First-principles data

Within LDA, face-centered cubic Mo (remark: doubtful: the cell is unstable against strain in DFT) is found to have an elastic stiffness constant C11 of 139.3 GPa, an elastic stiffness constant C12 of 332.7 GPa and an elastic stiffness constant C44 of 7.33 GPa. Within PET-OMat-S (machine-learned potential), Zr₅VC₄ in P3̄m1 is found to have an elastic stiffness constant C11 of 308.9 GPa, an elastic stiffness constant C12 of 77.99 GPa, an elastic stiffness constant C13 of 46.30 GPa, an elastic stiffness constant C33 of 285.1 GPa and an elastic stiffness constant C44 of -48.99 GPa.